Calculated properties

We ran harmonic transition-state theory on r2SCAN+rVV10//rev-vdW-DF2 on the reaction Si3H8* → SiH3SiH2* + SiH3* on Si-terminated tetragonal MoSi2(112) precovered with 5.6 I per nm² (A = 1.24 nm²) (remark: the same calculation in rev-vdW-DF2 missed its lab check on clean surfaces' barriers; the surface itself rearranges; the layer rearranges into a higher form than its reference, and a lower one may exist; the barrier may be far too high, as the path may not begin at the reactant's lowest pose; the search may have missed a lower arrangement of the layer; only an estimate, as no saddle converged) and found that its log10 of the backward rate constant in site⁻¹ s⁻¹ at 300 °C and unit coverages is -12.1.
When a substitutional Cu impurity at the Ga site (Cu_Ga) in zinc-blende gallium arsenide (F-43m) (total spin moment of 2 μB in the 0 charge state and 1 μB in the -1 charge state) is calculated with HISS (remark: this method missed its lab check), the transition level ε(0/-) measured from the VBM is 0.24 eV and the transition level ε(0/-) measured down from the CBM is 1.48 eV. In experiments on GaAs (F-43m), the defect level above the valence band is 0.156 eV (for Cu, Cu-related acceptor). In experiments on GaAs (zincblende, F-43m), the defect level above the valence band is 0.145 eV (for Cu, acceptor).
We ran r2SCAN on HSE06 geometries on a substitutional Re impurity at the Al site (Re_Al) in 2H-aluminum nitride (charge +3, spin 1/2, about Cs symmetry, nucleus: Al with 4 N at 1.84 to 2.06 Å, 3.12 Å from the atom with the most spin, mean of 2 alike) and found that its quadrupole coupling constant C_Q(²⁷Al) is 16.5 MHz and its spin density integrated over the atom's Voronoi cell is 0.003 electrons.
We ran HSE06-D3(BJ)//r2SCAN+rVV10 with a ωB97M-V cluster correction on the etch step (*N)2SiF2 + H2O(g) → (*N)SiF2(OH) + *NH (H2O breaking the Si-N back bond; once the site has reacted with 1 HF; the site also has a dative bond to *NH2) on (0001) face of beta-Si3N4 bearing 6.0 fluorine atoms and 6.0 NH groups per square nanometer (in-plane cell area of 1.50 nm²) (remark: not checked against measurements) and found that its reactant adsorption energy (negative if bound) is -0.38 eV.
When the ligand transfer F* + SnCl4 → Cl* + SnFCl3, which hands Cl to a top Si atom (originally bonded to 3 O and 1 F) on (101) surface of α-cristobalite SiO2 with 4.9 F/nm² (cell area 1.63 nm²) is calculated with HSE06-D3(BJ)//r2SCAN+rVV10 (remark: r2SCAN+rVV10 missed its lab check on barriers), the intrinsic activation energy (relative to the adsorbed reactant) is 1.63 eV, the E_TS − E_separated reactants is 1.18 eV, the reverse activation energy from the adsorbed products is 0.81 eV and the overall barrier including desorption (largest rise from any state to a later one) is 1.63 eV.
We ran RPBE//r2SCAN+rVV10 on the reaction AlMe3 → AlMe2* + Me* (dissociative adsorption) on adsorbate-free (10-10) surface of wurtzite-type ZnO (surface supercell of 1.34 nm²) (remark: r2SCAN+rVV10 missed its lab check on barriers) and found that its activation barrier from the adsorbed state is 1.35 eV, its E_TS − E(separated reactants) is 0.18 eV, its barrier for the reverse reaction is -0.05 eV and its overall activation energy, largest rise from any state to a later one is 1.39 eV.
When the reaction O-Zr(C5H5)(NMe2)2* + H2O → O-Zr(C5H5)(NMe2)(OH)* + HNMe2 (co-reactant's ligand exchange; following O-H* + ZrCp(NMe2)3 → O-Zr(C5H5)(NMe2)2* + HNMe2; the grafted Zr is bonded to one O and one OH of the surface) on OH-terminated amorphous HfO2 (6.7 OH nm⁻²) (simulation cell of area 1.19 nm²) is calculated with transition-state theory on HSE06-D3(BJ)//r2SCAN+rVV10 (remark: r2SCAN+rVV10 missed its lab check on barriers; one patch of a glass that a learned potential made), the log10 of the pseudo-first-order rate constant (s⁻¹) for reaction of a free site with the gas at 1 Torr and 100 °C is 4.1, the log10 of the pseudo-first-order rate constant (s⁻¹) for reaction of a free site with the gas at 1 Torr and 200 °C is 3.5, the log10 of the pseudo-first-order rate constant (s⁻¹) for reaction of a free site with the gas at 1 Torr and 300 °C is 3.2, the log10 of the pseudo-first-order rate constant (s⁻¹) for reaction of a free site with the gas at 1 Torr and 400 °C is 2.9, the log10 of the rate constant (s⁻¹) for reaction from the adsorbed state at 100 °C is 4.6 and the log10 of the rate constant (s⁻¹) for reaction from the adsorbed state at 200 °C is 6.1.
When intact adsorbed HexSH on Si(100)-(2×1), with one OH and one H on each dimer, and every OH on the same side of the row (coverage 0.85 per nm²) is calculated with r2SCAN on r2SCAN+rVV10 geometries (remark: the surface is metastable, as it has a lower form), the vacuum-level shift upon adsorption (vs. the adsorbate-free surface) is -0.05 eV.
When diffusion of the interstitial C along the coincidence interface of C54 TiSi2(001) with two sheets of graphene (matched at 1:4 surface cells, rotated by 0.1°, graphene strained by -2.8% and -3.4%, with a the shortest axis and c the longest) is calculated with rev-vdW-DF2 (remark: the same calculation in r2SCAN missed its lab check; an idealized interface; a path might leave an antisite behind; some host atoms leave their sites in the lowest form), the migration energy barrier in the [110] direction is 1.55 eV, the migration activation energy in-plane, at right angles to [110] is 1.55 eV, the minimum migration barrier over directions, relative to the bulk value is 0.70 eV and the migration barrier in the easiest direction minus the bulk's, plus the segregation energy is -0.72 eV.
We ran r2SCAN on cobalt diffusion along the (10-11)[1-210] symmetric tilt grain boundary in hexagonal close-packed ruthenium (remark: this method missed its lab check) and found that its diffusion barrier of the Co_RuV_Ru pair along [1-210] is 1.92 eV, its diffusion barrier of the Co_RuV_Ru pair along [10-1-2] is 2.50 eV, its barrier to cobalt migration by an interstitial or interstitialcy mechanism along [1-210] is 0.84 eV and its barrier to cobalt migration by an interstitial or interstitialcy mechanism along [10-1-2] is 2.29 eV.
When near-interface C_O plus H in an a-SiO2/a-InGaZnO4 stack (z = 2.5 Å into amorphous InGaZnO4, with z = 0 at interface 2) is calculated with HISS (remark: one site in one model; a metastable level in HSE06; includes a wider rearrangement of the stack; an unsure charge correction; the same calculation in HSE06 missed its lab check), the thermodynamic transition level ε(+4/+3) relative to the valence band maximum of amorphous InGaZnO4 is 2.05 eV.
When migration of the Cl interstitial in pentatitanium trisilicide (P6_3/mcm) (parallel to [001], where diffusion is fastest) is calculated with r2SCAN+rVV10 + harmonic transition-state theory on rescaled r2SCAN geometries and vibrations (remark: not checked against measurements; one saddle of the network is mostly a move of host atoms, with an assumed prefactor), the common logarithm of the diffusion constant in m² s⁻¹ at 100 °C is -47.5, the common logarithm of the diffusion constant in m² s⁻¹ at 400 °C is -29.2, the common logarithm of the diffusion constant in m² s⁻¹ at 800 °C is -20.7, the Arrhenius activation energy E_a of diffusion at 400 °C is 3.04 eV and the log₁₀ of the diffusivity prefactor in m²/s at 400 °C is -6.5.
We ran r2SCAN on an O vacancy near the interface of GeO2 on Ge(001) (0.6 Å into the amorphous GeO2 from interface 1, total charge 0, reaction: among the atoms of Ge-Ge + NH3, a step that breaks N-H and forms Ge-H) (remark: one path at one site in one model; a more direct path may be much lower; an end point may not be fully relaxed; not checked against measurements) and found that its reverse energy barrier is 0.33 eV.
We ran PBEsol + non-self-consistent spin-orbit coupling on rescaled r2SCAN geometries on a free-standing 0.52 nm thick (0001) film of Pd2Al3 (P-3m1) (5 atomic layers, both faces Al-terminated and cut 1.02 Å above the next Pd layer, 300 K, current along [11-20]) (remark: not checked against measurements) and found that its G_ball/W (ΔE_F = -0.2 eV) is 5.66 G₀/nm, its G_ball/W (ΔE_F = -0.1 eV) is 5.31 G₀/nm, its G_ball/W (ΔE_F = +0.1 eV) is 3.99 G₀/nm and its G_ball/W (ΔE_F = +0.2 eV) is 3.53 G₀/nm.
When an ordered monolayer of the carboxylic acid C9H18O2 (R-COOH → RCOO* + H*, R = octyl, H* on a surface anion) on bare tetragonal SrTiO3(001), SrO-ended (grafting density 4.95 molecules/nm², 3 per simulation cell) is calculated with BEEF-vdW on rev-vdW-DF2 geometries (remark: this kind of calculation missed its lab check; such changes were mostly too negative), the Φ_coated − Φ_uncoated (step in E_vac at zero band bending) is 2.14 eV.
We ran rev-vdW-DF2//r2SCAN+rVV10 on the reaction Hf(tfac)2* + 2 F* → Hf vacancy + HfF2(tfac)2(g) (tfac = trifluoroacetylacetonate) at a top Hf atom (originally bonded to 6 F; already out on the surface, 6.3 Å from its lattice site) on fluorinated m-HfO2(-111) with 18.3 F/nm² (after surface restructuring, in a cell of 1.31 nm²) (remark: not checked against measurements; crowded by its periodic images; the surface has many rebuilt forms, and lower ones may exist; the surface is metastable, as it has a lower form) and found that its desorption energy of the volatile etch product is 2.93 eV.